| compound | space group | case | functional | remark | result |
|---|---|---|---|---|---|
| diamond cubic Si | Fd-3m | Ge on Si's site next to interstitial Li, charge +1, atom: Li with 1 Ge at 2.44 Å and 9 Si at 2.45 to 2.76 Å, part of the defect | PBEsol ΔSCF on r2SCAN geometries | such values missed their lab check, which had only other elements; one k-point can split like atoms by about 0.3 eV | Li 1s core-level binding energy shift relative to interstitial Li in charge state +1 0.04 eV |
| beta-Ga2O3 | C2/m | interstitial Li, charge +1, atom: Li with 4 O at 1.75 to 2.24 Å and 4 Ga at 2.30 to 2.61 Å, part of the defect | r2SCAN ΔSCF | such values missed their lab check, which had only other elements | Li 1s core-level shift with respect to Li_Ga in the -2 charge state 2.18 eV; initial-state contribution to the Li 1s core-level shift relative to substitutional Li on the Ga site in charge state -2 2.65 eV; final-state contribution to the Li 1s core-level shift relative to Li on the Ga site in charge state -2 -0.47 eV |
| InGaZnO4 | P2/m, no. 10 | missing oxygen atom next to a lithium dopant on a zinc site (v_O–Li_Zn), Ga and Zn ordered in rows, charge -1, on the O site with 1 Zn at 1.98 Å and 3 In at 2.15 to 2.17 Å, atom: Li with 4 O at 1.92 to 2.05 Å, part of the defect | PBEsol ΔSCF on r2SCAN geometries | such values missed their lab check, which had only other elements | Li 1s core-level shift with respect to Li_Zn in the -1 charge state 0.27 eV |
| quartz (SiO2) | P3221, no. 154 | interstitial lithium next to a zirconium dopant on a silicon site (Li_i–Zr_Si), charge +1, atom: Li with 4 O at 1.97 to 1.99 Å and 1 Si at 2.59 Å, part of the defect | HSE06 ΔSCF on r2SCAN geometries | such values missed their lab check, which had only other elements | Li 1s core-level binding energy shift relative to interstitial Li in charge state +1 -0.29 eV |
| hexagonal GaN | - | interstitial lithium (Li_i), charge +1, atom: Li with 3 N at 1.95 Å and 6 Ga at 2.32 to 2.40 Å, part of the defect | HSE06 ΔSCF on r2SCAN geometries | such values missed their lab check, which had only other elements | Li 1s core-level shift with respect to Li_Ga in the -2 charge state 3.99 eV |
| monoclinic HfO2 | - | interstitial lithium (Li_i), charge +1, atom: Li with 5 O at 1.81 to 2.17 Å and 3 Hf at 2.42 to 2.83 Å, part of the defect | HSE06 ΔSCF on r2SCAN geometries | such values missed their lab check, which had only other elements | Li 1s core-level shift with respect to Li_Hf in the -3 charge state 1.19 eV |
| wurtzite ZnO | P63mc | Li on Zn's site next to interstitial H, charge 0, atom: Li with 4 O at 1.87 to 2.28 Å and 3 Zn at 2.61 Å, part of the defect | r2SCAN ΔSCF | such values missed their lab check, which had only other elements | Li 1s core-level shift with respect to Li_Zn in the -1 charge state 0.82 eV; initial-state contribution to the Li 1s core-level shift relative to substitutional Li on the Zn site in charge state -1 1.00 eV; final-state contribution to the Li 1s core-level shift relative to Li on the Zn site in charge state -1 -0.18 eV |